* Ta2Ru3Co3 (P-4m2, no. 115), substitutional Pt on the Co site (Pt_Co) (next to 4 Co, 4 Ru and 4 Ta), substitution level 1/12: SevenNet-0 (machine-learned potential) substitution energy -1.09 eV
* Mg2AuAg (Fm-3m, no. 225), substitutional Cd on the Mg site (Cd_Mg), substitution level 1/16: AM05 (remark: doubtful: it includes the strain energy of another functional's geometry) substitution energy 0.49 eV
* 2H-WS2 (P63/mmc, no. 194), substitutional Pb on the W site (Pb_W), substitution level 1/8: r2SCAN+rVV10 substitution energy 6.89 eV
* Mg2Ga2Al3 (C2/m), Si substituting for Ga, 1 in 8: DFT-r2SCAN substitution energy 0.29 eV
* VRuFePt (Pmmm, no. 47), substitutional Au on the Pt site (Au_Pt), substitution level 1/8: r2SCAN+rVV10 (remark: doubtful: it includes the strain energy of another functional's geometry) substitution energy 0.92 eV
* TiAu2 (I4/mmm, no. 139), substitutional Sc on the Au site (Sc_Au), substitution level 1/18: PET-OMat-S (machine-learned potential) substitution energy 0.72 eV
* Na2LiRhH6 (Fm-3m, no. 225), substitutional Mg on the Li site (Mg_Li), substitution level 1/4: GAM (remark: doubtful) substitution energy 1.60 eV
* ordered Hf0.875Ti0.125C (R-3m, no. 166), substitutional W on the Hf site (W_Hf) (site 2 of 4), substitution level 1/21: DFT-PBEsol substitution energy 1.63 eV
* majindeite (Mg2Mo3O8), substitutional Bi on the Mg site (Bi_Mg) (6-fold site), substitution level 1/4: AM05 (remark: doubtful: it includes the strain energy of another functional's geometry) substitution energy 3.87 eV
* O1-NiO2 (P-3m1), Ge substituting for Ni, 1 in 9: HSE06+D3(BJ) (remark: doubtful: it includes the strain energy of another functional's geometry) substitution energy -3.05 eV
* Ta2Co (I4/mcm), Ge substituting for Ta, 1 in 16: DFT-HSE06 substitution energy 0.35 eV
* VCrB2 (Amm2), Ti substituting for V, 1 in 7: r2SCAN-L (remark: doubtful: it includes the strain energy of another functional's geometry) substitution energy -0.19 eV